First-principles data

Within r2SCAN+D3(BJ), a sheet of BiSb3Se4Te2 (Cm) (1 layer) is found to have an electron affinity χ of 4.6 eV.